DFT results

reaction Al(acac)* → Al* + acac* on Al-terminated Ni2Al3(10-11), acac: acetylacetonate; rev-vdW-DF2 (remark: this method puts whole depositions too far uphill); ΔE_rxn (species adsorbed separately): -0.33 eV
breakdown of Pt(CH2CHCH2)2 already adsorbed on platinum (111) into Pt(CH2CHCH2)* and CH2CHCH2*; rev-vdW-DF2 (remark: this method puts whole depositions too far uphill); ΔE_rxn (species adsorbed separately): -0.24 eV
surface reaction AlI(ads) + H(ads) → Al(ads) + HI(ads) on Al-terminated NiAl(100); optB88-vdW//rev-vdW-DF2 (remark: this method puts whole depositions too far uphill); ΔE_rxn (species adsorbed separately): 2.04 eV
decomposition of surface-bound HCOO to surface-bound HCO and oxygen adatom on Rh(100); rev-vdW-DF2 (remark: not checked against measurements); ΔE_rxn (species adsorbed separately): -0.02 eV
reaction Ru(CH2CHCHCH2)(PhEt)* → Ru(CH2CHCHCH2)* + PhEt* on Ru(0001), PhEt: ethylbenzene; optB88-vdW//rev-vdW-DF2 (remark: this method puts whole depositions too far uphill; a bond is so stretched that an adsorbate may be little more than its pieces); ΔE_rxn (species adsorbed separately): -0.75 eV
otherwise H-covered Si(110), reaction SbH3(g) → SbH2* + H* (dissociative adsorption) at two top atoms that face each other across a trough (bare Si and bare Si), 1.25 nm² cell; rev-vdW-DF2//r2SCAN+rVV10 (remark: not checked against measurements); E(product) − E(separated reactants): -2.66 eV
bare Ge(111), with adatoms and rest atoms (2×2), etch step F2(g) → 2 F (each on 1 Ge) (F2 breaking its F-F bond), lateral cell size: 1.66 nm²; RPBE//r2SCAN+rVV10 (remark: not checked against measurements); energy change on forming the product from the separated reactants: -6.45 eV
CH3N(CH2)CH3* → CH3N(CH)CH3* + H* on Al/Cu-terminated θ-CuAl2(101); optB88-vdW//rev-vdW-DF2 (remark: not checked against measurements); ΔE_rxn (species adsorbed separately): 0.55 eV
CH3C(CH)OH* → CH3C(CH)O* + H*, Al/Cu-terminated η2-CuAl(001), axes b < c < a; RPBE//rev-vdW-DF2 (remark: not checked against measurements); ΔE_rxn (species adsorbed separately): -0.98 eV
amorphous-phase Si4O5N2, reaction Si-O + H2 → Si-H + H-O of one molecule with one Si-O bond, minimum from a search over such bonds; PBE0-D3(BJ) on r2SCAN+rVV10 geometries (remark: the same calculation in r2SCAN+rVV10 missed its lab check on reaction energies; a learned potential made the glass); ΔrE relative to the infinitely separated molecule and glass, negative if exoergic: -0.34 eV
surface dissociation step CH2C(CH)CH2* + * → CH2C(C)CH2* + H* on Al/Ru-terminated RuAl(110); RPBE//rev-vdW-DF2 (remark: not checked against measurements); ΔE_rxn (species adsorbed separately): 0.00 eV
Si3H8* → SiH3SiH2SiH2* + H* on Ni/Si-terminated NiSi(111) with 1.9 (Cp) per nm² already adsorbed, periodic surface cell of 1.54 square nanometres; optB88-vdW//rev-vdW-DF2 (remark: not checked against measurements); ΔE_rxn (species adsorbed separately): -1.30 eV
AlN(0001) (top-layer Al sites: 75% Al-OH, 25% Al-H2O), etch step *Al + *OH + HCl(g) → *Al-Cl + H2O(g) (HCl turning OH into H2O), lateral cell size: 1.00 nm²; rev-vdW-DF2//r2SCAN+rVV10 (remark: not checked against measurements; other bonds change too; the polar slab has an unscreened field; the surface is metastable, as it has a lower form); ΔE (separated reactants → separated products): -0.27 eV; energy of reaction from infinitely separated reactants to surface-bound products prior to desorption: -0.45 eV
reaction cyclo[CH2CH2CHCHCH]* → CpH* + H* on Mo/Si-terminated tetragonal MoSi2(110); RPBE//rev-vdW-DF2 (remark: not checked against measurements); ΔE_rxn (species adsorbed separately): 0.06 eV
clean InAs(110), reaction CBr4(g) → CBr3* + Br* (dissociative adsorption; CBr3 goes to the In atom and Br to the As atom) at two bonded surface atoms (bare In and bare As), 1.57 nm² cell; rev-vdW-DF2//r2SCAN+rVV10 (remark: not checked against measurements; other bonds change too); E(product) − E(separated reactants): -0.71 eV
reaction Ti(CH3)Cp2* → TiCp2* + CH3* on Si/Ti-terminated C54-TiSi2(131) (axes a < b < c); RPBE//rev-vdW-DF2 (remark: this method puts whole depositions too far uphill; an adsorbate's ring lies on the surface, and has nearly left its metal); ΔE_rxn (species adsorbed separately): -0.65 eV
normal-density amorphous SiO2 generated by bond switching, reaction Si-O + H2 → Si-H + H-O of one molecule with one Si-O bond, one site picked for a low-lying product, d(Si–O) = 1.64 Å, ∠Si–O–Si = 143°, attacked Si bound to 4 O, leaving O to 2 Si; r2SCAN on r2SCAN+rVV10 geometries (remark: the same calculation in r2SCAN+rVV10 missed its lab check on reaction energies; the glass is a bond-switching model); ΔrE relative to the infinitely separated molecule and glass, negative if exoergic: 0.31 eV
*H2O + *I → *HI + *OH on the mixed Co/Si-terminated CoSi2(110) surface; rev-vdW-DF2 (remark: not checked against measurements); ΔE_rxn (species adsorbed separately): 0.46 eV
reaction Mo(N(CH3)2)2* → Mo(CH3NCH2)(N(CH3)2)* + H* on Si-terminated Mo5Si3(110); RPBE//rev-vdW-DF2 (remark: this method puts whole depositions too far uphill); ΔE_rxn (species adsorbed separately): -0.46 eV
reaction SiH3CH3* → SiH2CH3* + H* on Si-terminated MnP-type RhSi(011) (axes b < a < c) precovered with 20.2 Rh per nm², periodic surface cell of 1.58 square nanometres; RPBE//rev-vdW-DF2 (remark: not checked against measurements; it may split as it lands); ΔE_rxn (species adsorbed separately): -1.96 eV
β-Si3N4 (0001) slab with 6.0 surface NH2 and 6.0 surface NH per square nanometer, etch step (*N)2(*NH)SiF + HCl(g) → (*N)(*NH)SiClF + *NH (HCl breaking the Si-N back bond (to *N)), in-plane supercell area: 1.50 nm2; HSE06-D3(BJ)//r2SCAN+rVV10 (remark: not checked against measurements); energy of the product relative to the separated reactants: 1.25 eV; product energy relative to the isolated reactants, at the most favourable site found: 0.54 eV
clean Ni(100), etch step ClF3(g) → Cl (on 4 Ni) + 3 F (each on 2 Ni) (ClF3 breaking its Cl-F bond), in-plane supercell area: 0.96 nm2; rev-vdW-DF2//r2SCAN+rVV10 (remark: not checked against measurements); energy of the product relative to the separated reactants: -9.52 eV
amorphous-phase HfSiO4, reaction Si-O + CH3OH → Si-OCH3 + H-O of one molecule with one Si-O bond, one site chosen for a low-lying TS, bond length 1.6 Å, attacked Si neighbors: 4 O, leaving O neighbors: 1 Si + 1 Hf, Si–O–Hf angle: 151°; r2SCAN on r2SCAN+rVV10 geometries (remark: the same calculation in r2SCAN+rVV10 missed its lab check on reaction energies; a learned potential made the glass; other bonds change too; the search is unsure in glasses with a metal; the attacked bond doesn't fully break); ΔrE relative to the infinitely separated molecule and glass, negative if exoergic: 0.06 eV
SiI3CH3* → SiI2CH3* + I* on Si-terminated HfSi(210) (b < c < a); rev-vdW-DF2 (remark: not checked against measurements; an adsorbate has partly split); ΔE_rxn (species adsorbed separately): -0.92 eV
bare Cu2O(111), etch step F2(g) → F (on 1 Cu) + F (on 3 Cu), with the surface's Cu-Cu and Cu-Cu formed, and Cu-Cu and Cu-Cu parted (F2 breaking its F-F bond), 1.24 nm² cell; r2SCAN+rVV10 (remark: not checked against measurements; a state is metallic, and so sensitive to the k-mesh; the surface is metastable, as it has a lower form); energy change on forming the product from the separated reactants: -5.99 eV
SiO2 glass with six Si atoms per OH group (represented by Si36O75H6), reaction Si-OH + HBr → Si-Br + H2O of one molecule with one Si-OH bond, one bond selected for low product energy, r = 1.62 Å, CN(attacked Si) = 4 O, CN(leaving O) = 1 H + 1 Si, angle at the leaving atom 118°; r2SCAN on r2SCAN+rVV10 geometries (remark: the same calculation in r2SCAN+rVV10 missed its lab check on reaction energies; the glass is a bond-switching model); reaction energy ΔE (from the isolated molecule and bare glass, byproduct released as gas, negative if favorable): 0.30 eV
amorphous Zr2Al2O7, reaction Al-O + H2 → Al-H + H-O of one molecule with one Al-O bond, at one 1.86 Å bond picked for a low transition state, with the attacked Al bonded to 5 O, and the leaving O to 2 Al and 2 Zr at angles of 90°, 132° and 140° to the bond; rev-vdW-DF2 on r2SCAN+rVV10 geometries (remark: the same calculation in r2SCAN+rVV10 missed its lab check on reaction energies; a learned potential made the glass; other bonds change too; the search is unsure in glasses with a metal); ΔrE relative to the infinitely separated molecule and glass, negative if exoergic: 0.90 eV
chlorinated m-HfO2(-111) with 9.2 Cl/nm², ligand transfer Cl* + Hhfac → hfac* + HCl, which hands hfac to a top Hf atom (originally bonded to 4 O and 3 Cl), in-plane supercell area: 1.31 nm2; RPBE//r2SCAN+rVV10 (remark: not checked against measurements; a far lower form of the product probably exists; includes the strain of a crowded layer); ΔE_rxn (separated reactants → separated products): 1.35 eV; energy change from the separated reactants to the products as adsorbed, desorption not included: 1.43 eV; product desorption energy: -0.08 eV
reaction HfH(cyclo[CCHCHCHCH])(Cp)* → Hf(cyclo[CCHCHCHCH])(Cp)* + H* on Hf/N-terminated HfN(100); r2SCAN+rVV10//rev-vdW-DF2 (remark: this method puts whole depositions too far uphill); ΔE_rxn (species adsorbed separately): 0.66 eV
otherwise clean silicon(111)-2×2 with adatoms, reaction I* + H* → HI(g) (recombinative desorption) at an adatom and the nearest rest atom (Ge-I and Ge-H), 1.54 nm² simulation cell; RPBE//r2SCAN+rVV10 (remark: not checked against measurements); reaction energy to the separated products: 1.44 eV
Ge(001)-(2×1):H surface, apart from the reacting sites, reaction SnCl4(g) → SnCl3* + Cl* (dissociative adsorption; SnCl3 goes to the Sn atom and Cl to the Ge atom) at neighbouring atoms of two dimers in one row (bare Ge and bare Sn), 2.56 nm² simulation cell; RPBE//r2SCAN+rVV10 (remark: not checked against measurements); E(product) − E(separated reactants): -1.39 eV
ScBr3* + H* → ScBr2* + HBr* step on Sc/Si-terminated ScSi(010) in the c < a < b axis setting; rev-vdW-DF2 (remark: this method puts whole depositions too far uphill); ΔE_rxn (species adsorbed separately): 3.15 eV